Simulation summary

HSE06 predicts that Ge₂PdPtTi₂ [Pm] has a calculated max. energy gap near EF of 1.182 eV and a calculated HOMO-LUMO energy gap ΔEHL of 1.182 eV.

PBEsol gives Mo substituting for Hf (next to 6 N) in HfNbCN [P3m1] (12.5% Mo) a density of electronic states g(E) within roughly 0.4 eV on either side of the Fermi level of 0.347 states/eV per atom.